Relaxed structures from a DFT study of these cases:
- C on O's site with added H near the interface of amorphous Al2O3 on amorphous InGaZnO4
- C on O's site near the interface of amorphous Al2O3 on amorphous InGaZnO4

They can include metastable forms and reference structures, such as a clean host or a free molecule. Learned potentials proposed many of the starting structures, and made any amorphous part.

A periodic cell (Al52CGa20HIn20O157Zn20, net moment 1 μB), relaxed in r2SCAN:
271
Lattice="11 0 0 0 11 0 0 0 25.6374" pbc="T T T"
O 7.575 9.484 0.211
O 0.277 9.916 0.246
Ga 8.291 3.764 0.322
In 2.569 3.945 0.498
Zn 6.964 0.256 0.693
Zn 3.558 0.526 0.687
O 5.699 7.188 0.652
Ga 5.69 5.301 1.076
O 8.969 5.334 1.102
In 3.575 7.513 1.083
O 1.387 7.719 1.138
In 9.407 9.086 1.053
O 5.846 3.227 1.167
In 10.95 6.145 1.185
O 3.835 5.386 1.312
O 3.086 2.192 1.636
O 9.081 2.662 1.6
Zn 10.981 2.891 1.643
O 3.334 9.802 1.6
O 0.408 0.97 1.744
Zn 1.458 9.635 1.853
O 0.937 4.462 2.168
O 5.806 0.272 2.341
O 8.776 10.614 2.438
O 9.624 7.55 2.537
Ga 5.774 2.107 2.557
O 6.392 5.549 2.857
Zn 8.445 5.816 2.963
Ga 10.352 0.303 3.078
O 4.299 7.692 3.089
Ga 2.83 2.015 3.431
Zn 8.832 2.877 3.5
O 0.373 9.723 3.494
In 4.266 9.874 3.494
O 1.012 6.705 3.681
O 7.144 2.081 3.795
O 4.58 2.685 3.872
Zn 4.977 4.696 3.967
Ga 1.317 4.865 3.965
Ga 10.704 7.977 3.986
In 7.368 10.91 4.114
O 2.896 0.355 4.17
Zn 2.837 7.113 4.219
O 1.617 3 4.347
O 9.364 4.538 4.255
In 6.038 7.311 4.292
O 10.083 1.462 4.478
O 6.012 9.38 4.48
O 3.19 5.195 4.55
O 7.945 6.888 4.982
Zn 1.575 10.176 5.025
O 2.924 8.811 5.107
Ga 5.712 2.421 5.474
O 6.171 4.224 5.511
O 8.75 10.035 5.467
Zn 0.086 2.959 5.627
O 10.665 8.12 5.792
O 6.604 0.903 5.918
O 0.832 4.902 5.884
In 8.265 4.977 5.955
O 5.108 6.799 6.148
In 2.778 4.045 6.36
In 9.762 0.525 6.464
O 4.126 2.316 6.542
In 8.658 8.221 6.596
Zn 0.265 6.51 6.748
O 0.827 10.732 6.732
In 3.863 8.246 6.883
Zn 2.704 0.933 7.005
O 9.702 2.618 7.019
O 1.466 2.521 7.134
O 4.165 10.375 7.23
Zn 5.642 5.353 7.395
O 9.377 6.287 7.392
O 1.75 7.621 7.633
In 6.339 10.811 7.617
O 7.406 4.41 7.789
O 7.033 8.823 7.83
Ga 0.831 9.251 7.886
O 3.988 4.485 8.014
O 8.411 0.402 8.125
In 8.063 2.538 8.492
Ga 4.366 2.698 8.509
O 6.033 1.845 8.61
O 10.142 9.034 8.638
In 0.205 3.046 8.734
O 3.27 1.185 9.035
Zn 8.486 5.525 9.039
O 4.171 8.287 8.993
Ga 3.798 10.217 9.079
O 1.947 9.802 9.312
O 6.058 6.037 9.363
O 9.417 3.81 9.643
Zn 2.385 7.404 9.556
In 6.274 8.103 9.638
O 10.862 1.194 9.662
O 5.521 10.368 9.904
O 1.626 3.925 9.971
In 9.314 10.883 9.963
Zn 1.597 0.552 10.061
Ga 10.09 7.92 10.168
O 8.434 7.075 10.268
O 4.538 3.348 10.422
O 0.606 6.923 10.418
Zn 6.041 1.355 10.52
Ga 4.947 5.17 10.529
O 7.999 1.486 10.578
O 3.494 6.33 10.799
Ga 2.808 3.043 11.152
O 9.886 9.404 11.324
In 9.239 2.782 11.644
In 0.974 5.237 11.605
O 2.177 1.396 11.676
O 3.163 9.178 11.849
Zn 4.781 10.243 11.853
Zn 7.864 6.315 12.043
Ga 4.112 7.511 12.061
O 5.755 8.437 12.052
O 5.166 1.061 12.195
O 5.891 5.583 12.18
O 0.029 3.474 12.319
O 8.471 4.561 12.436
O 2.62 4.25 12.505
O 10.047 1.035 12.799
Ga 0.886 1.333 12.99
H 5.512 3.648 12.957
Ga 9.787 9.077 13.145
O 8.275 7.923 13.187
C 5.778 4.625 13.386
Ga 2.119 9.169 13.352
O 0.487 8.258 13.475
O 3.326 7.056 13.597
Ga 6.129 1.248 13.684
Zn 3.805 4.999 13.714
O 0.328 5.602 13.651
O 7.64 2.228 13.785
Ga 6.651 8.551 13.777
O 1.491 10.814 13.918
Al 7.81 4.099 13.999
Al 0.033 3.935 14.117
O 6.428 10.364 14.205
O 0.947 2.447 14.413
Al 0.523 6.949 14.702
O 9.507 10.02 14.671
In 9.341 1.17 14.845
O 9.422 3.592 14.895
O 7.66 5.629 15.013
O 3.034 9.175 15.038
O 5.742 7.577 15.147
Al 5.839 5.568 15.311
O 5.349 1.409 15.398
Al 3.576 7.477 15.405
O 4.078 5.741 15.65
O 1.889 6.745 15.748
O 10.169 7.31 15.74
Al 1.955 10.472 15.655
O 3.076 3.433 15.807
Al 6.264 10.948 15.915
Al 1.416 2.52 16.131
O 0.656 4.261 16.092
Al 2.422 5.062 16.202
Al 8.601 6.568 16.192
Al 9.802 9.053 16.155
O 7.913 0.383 16.327
O 2.315 1.024 16.322
Al 4.618 2.762 16.36
O 5.881 4.046 16.414
O 8.123 8.343 16.381
O 0.485 9.719 16.391
O 10.576 1.866 16.611
Al 9.825 3.569 16.741
O 5.492 9.686 16.8
Al 6.448 8.125 16.921
O 8.997 5.154 17.224
O 8.085 2.872 17.337
O 6.774 6.349 17.338
O 3.908 7.69 17.335
Al 7.255 4.437 17.517
O 2.749 10.186 17.698
Al 7.93 1.229 17.873
O 4.346 2.02 17.926
O 2.485 5.219 17.948
Al 4.184 9.308 17.912
O 1.584 2.603 18.091
Al 1.002 9.611 18.089
Al 2.677 1.089 18.156
Al 2.713 6.888 18.4
O 10.166 9.123 18.525
O 6.47 0.515 18.607
Al 10.907 1.792 18.646
O 10.358 3.529 18.558
O 1.364 7.98 18.599
Al 1.135 4.306 18.73
O 6.66 8.456 18.716
O 0.883 0.215 18.855
O 9.328 0.857 18.855
O 0.117 5.771 18.949
Al 9.441 5.061 19.21
Al 7.19 6.768 19.157
O 7.425 4.766 19.292
O 8.931 6.861 19.333
Al 10.681 7.462 19.29
Al 5.146 1.532 19.471
O 4.535 9.353 19.678
Al 9.481 10.306 19.671
Al 6.372 9.939 19.804
O 3.39 0.908 19.867
O 3.452 6.748 19.994
O 1.87 4.247 20.406
O 5.94 6.389 20.376
O 0.465 1.924 20.463
O 6.019 2.801 20.462
O 7.988 10.132 20.5
Al 0.958 0.21 20.743
Al 6.164 4.623 20.785
Al 4.841 7.761 20.783
O 5.598 0.358 20.873
O 9.742 4.731 20.946
O 2.074 9.792 20.873
O 0.095 7.513 21.02
Al 3.765 10.502 20.96
Al 2.947 5.479 21.105
O 10.439 10.367 21.104
Al 1.287 2.996 21.522
O 6.194 8.779 21.482
O 4.379 4.562 21.642
Al 6.612 1.659 21.833
Al 0.038 5.803 21.809
Al 1.661 8.193 21.795
O 3.6 8.252 22.034
Al 7.591 9.611 22.148
O 1.804 6.293 22.177
O 8.277 2.339 22.266
O 7.189 4.851 22.306
Al 8.879 4.199 22.406
O 2.689 2.459 22.526
O 0.989 0.487 22.556
O 0.396 3.974 22.651
O 3.877 10.953 22.762
Al 4.148 3.365 22.927
Al 10.601 10.248 22.897
O 6.989 0.098 23.011
O 9.059 9.082 23.006
O 5.614 2.394 23.132
O 9.777 5.947 23.098
Al 2.468 0.854 23.326
O 0.769 8.876 23.292
O 5.022 6.439 23.591
Al 6.577 5.76 23.709
Al 4.142 7.909 23.653
Al 9.273 7.465 23.777
Al 5.355 10.832 23.754
Al 8.712 1.734 23.892
O 9.996 0.534 24.207
O 9.306 3.55 24.227
O 7.572 7.17 24.193
O 5.354 9.126 24.259
Al 0.091 3.946 24.352
O 4.063 3.48 24.69
O 2.824 8.046 24.777
O 2.15 0.526 24.981
Al 5.713 2.642 25.027
Al 1.042 8.396 25.025
O 6.695 4.614 25.097
O 5.197 0.812 25.236
O 7.499 1.95 25.187
O 0.994 5.161 25.22
O 10.267 7.665 25.235
Al 6.556 8.226 25.206
O 0.591 2.58 25.346
Al 0.446 0.746 25.516

A periodic cell (Al52CGa20HIn20O157Zn20, net moment 1 μB), relaxed in r2SCAN:
271
Lattice="11 0 0 0 11 0 0 0 25.6374" pbc="T T T"
O 7.585 9.495 0.226
Ga 8.288 3.79 0.337
O 0.295 9.934 0.25
In 2.568 3.964 0.496
O 5.699 7.189 0.647
Zn 6.965 0.275 0.672
Zn 3.565 0.551 0.692
Ga 5.69 5.308 1.097
O 8.955 5.366 1.117
In 3.571 7.516 1.088
O 1.39 7.731 1.14
In 9.423 9.1 1.075
O 5.87 3.244 1.18
In 10.946 6.162 1.201
O 3.836 5.395 1.305
O 3.093 2.224 1.625
O 9.089 2.684 1.597
Zn 10.99 2.906 1.65
O 3.371 9.802 1.563
O 0.43 0.991 1.748
Zn 1.494 9.65 1.854
O 0.937 4.481 2.19
O 5.843 0.302 2.323
O 8.834 10.624 2.45
Ga 5.843 2.127 2.583
O 9.673 7.567 2.569
O 6.392 5.547 2.877
Zn 8.459 5.841 3.001
Ga 10.408 0.305 3.101
O 4.283 7.691 3.096
Ga 2.865 2.03 3.419
Zn 8.881 2.876 3.512
O 0.444 9.74 3.516
In 4.324 9.871 3.455
O 1.068 6.731 3.738
O 7.199 2.078 3.83
O 4.614 2.681 3.884
Zn 5.006 4.682 4.007
Ga 1.358 4.878 3.973
Ga 10.766 8.009 4.013
O 2.943 0.343 4.074
In 7.414 10.903 4.111
O 9.373 4.548 4.263
Zn 2.884 7.142 4.324
In 6.029 7.295 4.307
O 1.675 3.001 4.382
O 6.089 9.345 4.371
O 10.14 1.475 4.485
O 3.22 5.202 4.564
O 7.944 6.864 4.988
Zn 1.68 10.23 5.036
O 3.019 8.856 5.18
O 8.816 10.042 5.448
Ga 5.692 2.378 5.509
O 6.175 4.181 5.562
Zn 0.111 2.959 5.66
O 6.451 0.774 5.85
O 10.709 8.14 5.833
O 0.847 4.871 5.879
In 8.271 4.947 5.97
O 5.088 6.834 6.17
In 2.793 4.017 6.348
In 9.807 0.529 6.485
O 4.107 2.28 6.594
In 8.661 8.226 6.581
Zn 0.269 6.468 6.726
O 0.86 10.726 6.728
O 9.693 2.623 6.994
In 3.895 8.286 7.003
Zn 2.701 0.915 7.198
O 1.488 2.506 7.208
Zn 5.655 5.402 7.419
O 9.399 6.283 7.363
O 4.078 10.407 7.433
O 1.786 7.556 7.589
O 6.989 8.796 7.749
In 6.298 10.815 7.651
O 7.43 4.441 7.836
Ga 0.801 9.164 7.768
O 3.983 4.52 7.974
O 8.38 0.377 8.07
O 6.091 1.846 8.53
In 8.116 2.548 8.473
Ga 4.455 2.754 8.503
O 10.137 8.962 8.6
In 0.333 3.011 8.865
Zn 8.573 5.534 9.017
O 4.165 8.283 9.171
O 1.929 9.669 9.249
O 3.348 1.249 9.34
O 5.978 6.113 9.332
Ga 3.827 10.211 9.329
O 10.776 1.095 9.486
Zn 2.282 7.383 9.522
O 9.526 3.84 9.633
In 6.346 8.155 9.637
O 5.684 10.37 9.848
In 9.199 10.845 9.922
Zn 1.338 0.233 10.079
O 1.855 3.696 10.136
Ga 10.101 7.86 10.145
O 8.397 7.08 10.235
O 4.732 3.38 10.3
O 0.564 6.786 10.389
Zn 6.088 1.351 10.495
O 8.038 1.57 10.522
Ga 4.877 5.2 10.466
O 3.297 6.266 10.85
Ga 3.085 2.473 11.078
O 9.878 9.382 11.283
O 1.886 1.071 11.618
In 9.218 2.902 11.609
In 1.264 5.11 11.604
Ga 4.105 7.671 11.816
O 3.297 9.406 11.805
Zn 7.623 6.315 11.941
O 5.842 8.401 11.925
O 5.084 1.163 12.086
O 5.646 5.702 12.137
O 0.096 3.393 12.306
Zn 5.078 10.315 12.281
O 8.454 4.67 12.431
O 9.82 1.137 12.871
C 3.38 3.123 12.944
Ga 0.714 1.323 12.964
Ga 9.777 8.989 13.084
O 2.712 4.39 13.163
O 8.278 7.812 13.205
Ga 2.178 9.265 13.287
Zn 4.263 5.447 13.443
O 0.541 8.271 13.375
Ga 5.22 2.422 13.465
O 0.305 5.574 13.519
O 3.453 7.344 13.484
H 2.897 2.396 13.606
O 6.987 2.765 13.748
Ga 6.634 8.429 13.737
O 1.337 10.797 13.938
Al 7.928 4.17 14.013
O 6.199 10.181 13.994
Al 0.078 3.922 14.092
O 0.88 2.382 14.437
Al 0.564 6.924 14.536
O 9.502 9.953 14.612
O 9.406 3.564 14.839
In 9.33 1.092 14.897
O 7.415 5.582 14.985
O 3.017 9.265 15.04
O 5.115 1.525 15.276
Al 3.603 7.568 15.317
O 5.757 7.649 15.254
O 4.151 5.73 15.411
Al 6.07 0.057 15.52
O 1.946 6.741 15.569
O 10.175 7.215 15.573
Al 1.865 10.481 15.637
O 3.022 3.42 15.909
Al 5.829 5.791 15.898
O 0.607 4.273 16.012
Al 9.861 8.956 16.03
O 7.718 0.432 16.133
Al 1.389 2.517 16.144
Al 2.413 5.064 16.053
Al 8.592 6.525 16.063
O 2.233 0.998 16.36
Al 4.548 2.76 16.441
O 8.215 8.293 16.379
O 0.449 9.673 16.421
O 10.532 1.86 16.601
Al 9.797 3.556 16.709
O 5.763 4.112 16.692
O 5.504 9.84 16.73
Al 6.535 8.342 16.903
O 8.892 5.126 17.122
O 8.074 2.789 17.286
O 6.689 6.453 17.349
O 3.906 7.717 17.258
Al 7.274 4.291 17.615
Al 7.848 1.131 17.775
O 2.455 5.272 17.825
Al 4.203 9.36 17.842
O 2.721 10.175 17.751
O 4.286 1.966 17.973
O 1.525 2.621 18.089
Al 0.982 9.602 18.134
Al 2.614 1.063 18.19
Al 2.732 6.91 18.355
O 10.292 3.543 18.523
Al 10.848 1.802 18.644
O 1.358 7.949 18.57
O 10.197 9.111 18.632
O 6.452 0.526 18.659
Al 1.141 4.336 18.68
O 6.723 8.553 18.689
O 9.282 0.798 18.752
O 0.856 0.242 18.852
O 0.086 5.763 18.911
Al 7.19 6.832 19.13
O 7.458 4.752 19.311
Al 9.434 5.06 19.255
O 8.922 6.848 19.316
Al 10.682 7.455 19.301
Al 5.103 1.524 19.509
O 4.543 9.357 19.639
Al 9.462 10.318 19.694
Al 6.362 9.99 19.822
O 3.319 0.902 19.925
O 3.464 6.75 19.952
O 5.945 6.408 20.324
O 1.875 4.273 20.361
O 0.421 1.956 20.46
O 5.997 2.814 20.462
O 7.974 10.185 20.535
Al 0.954 0.239 20.742
Al 6.151 4.641 20.79
Al 4.841 7.778 20.758
O 2.027 9.774 20.848
O 5.556 0.366 20.899
O 9.756 4.729 20.973
O 0.087 7.49 21.028
Al 3.728 10.463 20.972
Al 2.949 5.499 21.081
O 10.42 10.425 21.122
Al 1.292 3.022 21.496
O 6.2 8.781 21.461
O 4.38 4.587 21.627
Al 6.602 1.669 21.841
Al 0.052 5.802 21.848
Al 1.641 8.203 21.794
O 3.607 8.296 22.006
O 1.829 6.317 22.169
Al 7.58 9.624 22.165
O 8.265 2.359 22.27
O 7.179 4.883 22.3
Al 8.856 4.217 22.42
O 1.004 0.507 22.549
O 2.695 2.486 22.505
O 0.451 4.018 22.655
O 3.856 10.948 22.772
Al 4.149 3.394 22.924
Al 10.601 10.275 22.904
O 6.97 0.111 23.016
O 9.055 9.097 23.011
O 5.613 2.424 23.131
O 9.777 5.962 23.115
Al 2.473 0.889 23.325
O 0.76 8.889 23.291
O 5.014 6.46 23.552
Al 4.138 7.931 23.637
Al 6.566 5.783 23.715
Al 9.27 7.485 23.79
Al 5.338 10.845 23.758
Al 8.721 1.759 23.896
O 10.004 0.556 24.206
O 9.314 3.571 24.215
O 7.566 7.188 24.196
O 5.359 9.136 24.257
Al 0.098 3.968 24.351
O 4.064 3.505 24.687
O 2.821 8.05 24.763
O 2.158 0.562 24.981
Al 5.717 2.667 25.029
Al 1.044 8.412 25.03
O 6.69 4.626 25.092
O 5.196 0.837 25.228
O 7.504 1.971 25.183
O 0.986 5.183 25.232
O 10.265 7.686 25.246
Al 6.559 8.245 25.221
O 0.59 2.601 25.346
Al 0.458 0.766 25.526

A periodic cell (Al52CGa20HIn20O157Zn20, charge +1), relaxed in r2SCAN:
271
Lattice="11 0 0 0 11 0 0 0 25.6374" pbc="T T T"
Ga 8.258 3.706 0.305
O 7.58 9.458 0.274
O 0.252 9.905 0.291
In 2.551 3.904 0.504
Zn 6.857 0.218 0.586
Zn 3.571 0.462 0.653
O 5.689 7.18 0.694
O 8.961 5.289 1.042
Ga 5.673 5.271 1.051
In 10.934 6.112 1.087
In 3.533 7.472 1.125
O 1.362 7.69 1.135
In 9.405 9.045 1.14
O 5.86 3.165 1.191
O 3.828 5.341 1.355
O 3.077 2.144 1.598
O 8.998 2.619 1.618
O 3.331 9.734 1.562
Zn 10.905 2.853 1.692
O 0.367 0.939 1.786
Zn 1.469 9.606 1.875
O 5.656 0.207 2.172
O 0.861 4.454 2.173
Ga 5.754 1.987 2.548
O 9.744 7.434 2.55
O 8.837 10.379 2.739
O 6.408 5.482 2.83
Zn 8.516 5.695 2.906
O 4.327 7.708 3.122
Ga 10.414 0.221 3.181
Ga 2.818 1.921 3.38
In 4.377 9.868 3.406
Zn 8.719 2.74 3.515
O 0.502 9.672 3.582
O 1.278 6.718 3.77
O 7.053 1.847 3.886
O 4.567 2.582 3.876
Zn 4.964 4.597 3.897
Ga 1.347 4.847 3.927
Ga 10.877 7.881 3.966
O 2.958 0.264 4.109
In 6.175 7.298 4.054
O 1.624 2.916 4.301
O 9.198 4.431 4.252
O 9.964 1.44 4.441
In 7.619 10.87 4.535
O 3.21 5.079 4.578
Zn 3.067 7.065 4.567
O 6.072 9.381 4.617
O 7.99 6.921 4.961
Zn 1.748 10.085 5.102
O 3.193 8.825 5.341
Ga 5.693 2.254 5.466
O 6.17 4.069 5.45
Zn 10.952 2.704 5.555
O 0.672 4.709 5.773
O 10.722 7.962 5.762
In 8.191 5.005 5.938
O 5.16 6.724 5.861
O 8.948 10.136 5.952
O 6.585 0.834 6.196
In 2.616 3.815 6.214
O 4.098 2.274 6.593
In 8.764 8.172 6.629
Zn 0.232 6.315 6.72
In 4.807 8.597 6.656
O 1.115 10.496 6.89
Zn 5.488 5.186 6.982
O 1.324 2.349 7.056
O 9.608 2.389 7.161
Zn 2.698 0.797 7.292
In 10.032 0.192 7.377
O 9.322 6.203 7.37
O 6.841 8.717 7.649
O 1.724 7.135 7.697
O 4.245 10.403 7.718
O 7.216 4.529 7.805
O 3.815 4.638 7.859
Ga 1.122 8.853 7.894
In 6.361 10.861 8.043
Ga 4.318 2.833 8.437
O 10.312 8.999 8.406
In 7.953 2.604 8.498
O 8.31 0.309 8.687
O 5.946 1.915 8.711
In 0.117 3.037 8.659
O 4.375 7.824 8.751
Zn 3.018 6.285 8.906
O 2.998 1.64 9.142
Zn 8.421 5.585 9.062
O 10.832 0.999 9.347
Ga 3.872 9.531 9.428
O 2.047 9.605 9.367
O 9.362 3.897 9.595
In 6.369 7.882 9.609
O 1.495 4.097 9.803
Zn 1.561 0.326 9.951
O 8.432 7.369 10.032
Ga 10.117 8.148 10.066
O 5.625 9.929 10.088
O 4.431 3.395 10.301
O 6.42 5.846 10.276
O 0.408 6.988 10.464
In 9.24 0.366 10.626
Zn 5.817 1.84 10.652
O 7.803 1.922 10.712
Ga 2.636 2.872 10.683
O 3.562 6.118 10.852
Ga 5.088 4.916 11.186
O 9.921 9.555 11.317
O 1.815 1.41 11.49
In 0.897 5.361 11.51
In 8.995 3.258 11.692
O 3.464 9.306 11.734
Zn 7.736 6.622 11.815
Ga 4.046 7.489 11.975
O 5.139 1.139 12.219
O 5.872 7.858 12.161
Zn 5.199 10.254 12.17
O 10.852 3.713 12.31
O 2.459 3.937 12.337
O 8.472 5.048 12.505
O 9.925 1.142 12.618
H 1.883 3.348 12.864
Ga 0.772 1.245 12.967
C 5.319 4.219 13.006
Ga 9.85 9.108 13.132
O 8.359 8 13.159
Ga 2.291 9.171 13.287
Ga 5.767 2.35 13.447
O 3.141 7.386 13.525
O 0.543 8.364 13.451
O 7.648 2.608 13.709
O 0.68 5.66 13.669
O 6.186 4.986 13.847
Ga 6.696 8.398 13.817
O 1.537 10.822 13.833
Zn 3.617 4.433 13.89
O 6.241 10.175 13.942
Al 0.043 4.088 14.116
Al 7.937 4.468 14.079
O 1.014 2.571 14.224
O 9.54 10.167 14.603
In 9.118 1.306 14.73
Al 0.627 7.07 14.673
O 9.462 3.844 14.888
O 3.134 9.324 15.048
O 5.291 1.619 15.184
O 7.734 5.836 15.201
O 5.742 7.647 15.255
O 4.051 5.802 15.418
Al 3.6 7.586 15.362
Al 6.1 0.039 15.502
Al 5.878 5.764 15.505
Al 1.977 10.538 15.608
O 3.081 3.532 15.69
O 10.228 7.408 15.687
O 1.923 6.899 15.818
Al 1.354 2.574 16.043
O 0.698 4.334 16.025
O 7.705 0.518 16.118
Al 9.854 9.168 16.068
O 2.296 1.114 16.236
Al 2.404 5.183 16.167
Al 4.63 2.85 16.335
Al 8.71 6.708 16.331
O 10.532 1.965 16.4
O 8.202 8.474 16.418
O 0.513 9.801 16.356
O 5.82 4.192 16.531
Al 9.794 3.636 16.726
O 5.523 9.863 16.713
Al 6.506 8.307 16.929
O 8.071 2.942 17.262
O 9.028 5.229 17.291
O 3.958 7.772 17.302
O 6.766 6.475 17.387
Al 7.266 4.519 17.553
Al 7.858 1.26 17.735
O 2.758 10.279 17.651
Al 4.22 9.421 17.835
O 4.329 2.072 17.864
O 2.516 5.277 17.91
O 1.554 2.658 18.011
Al 2.663 1.154 18.099
Al 1.015 9.67 18.064
Al 2.75 6.964 18.36
O 10.357 3.564 18.518
O 10.21 9.179 18.526
O 6.473 0.613 18.625
O 1.395 8.042 18.578
O 9.313 0.869 18.681
Al 10.897 1.842 18.656
Al 1.154 4.36 18.705
O 6.681 8.588 18.711
O 0.886 0.281 18.821
O 0.136 5.822 18.932
Al 9.45 5.13 19.209
Al 7.194 6.879 19.169
O 7.441 4.837 19.312
O 8.947 6.944 19.309
Al 10.716 7.527 19.284
Al 5.135 1.62 19.438
O 4.526 9.438 19.634
Al 9.467 10.369 19.622
O 3.372 1 19.82
Al 6.361 10.056 19.794
O 3.462 6.796 19.964
O 0.448 1.971 20.437
O 5.999 2.884 20.435
O 1.886 4.271 20.377
O 5.954 6.478 20.386
O 7.985 10.229 20.485
Al 0.951 0.25 20.721
Al 6.167 4.699 20.785
Al 4.826 7.841 20.761
O 5.565 0.446 20.863
O 9.754 4.784 20.931
O 2.08 9.841 20.852
Al 3.754 10.597 20.907
O 0.108 7.564 21.015
Al 2.948 5.527 21.079
O 10.423 10.425 21.068
Al 1.285 3.031 21.506
O 6.171 8.876 21.463
O 4.377 4.627 21.643
Al 6.595 1.734 21.804
Al 0.032 5.853 21.81
Al 1.672 8.234 21.793
O 3.591 8.247 22.042
Al 7.598 9.665 22.118
O 8.275 2.37 22.23
O 1.795 6.31 22.162
O 7.201 4.888 22.304
Al 8.896 4.226 22.395
O 0.978 0.535 22.526
O 2.682 2.497 22.523
O 0.358 3.968 22.641
O 3.852 10.975 22.724
Al 4.137 3.421 22.923
Al 10.596 10.279 22.87
O 6.99 0.141 22.994
O 9.049 9.098 22.976
O 5.613 2.465 23.11
O 9.771 5.979 23.091
Al 2.453 0.879 23.319
O 0.771 8.919 23.292
O 5.021 6.443 23.647
Al 6.577 5.762 23.721
Al 4.128 7.905 23.668
Al 5.34 10.821 23.685
Al 9.253 7.492 23.772
Al 8.686 1.717 23.85
O 9.985 0.531 24.19
O 9.29 3.54 24.217
O 7.566 7.171 24.219
Al 0.08 3.895 24.347
O 5.355 9.133 24.26
O 4.049 3.493 24.695
O 2.809 8.033 24.789
O 2.122 0.511 24.969
Al 5.694 2.644 25.008
Al 1.033 8.416 25.028
O 5.162 0.818 25.15
O 6.66 4.59 25.1
O 7.477 1.934 25.153
O 1.011 5.113 25.189
O 10.251 7.68 25.23
Al 6.54 8.219 25.229
O 0.548 2.555 25.391
Al 0.425 0.726 25.543
